Computed values

According to r2SCAN+rVV10, Cs2KYBr6 in P42/m has a net magnetic moment μ of 0.00 μB per atom.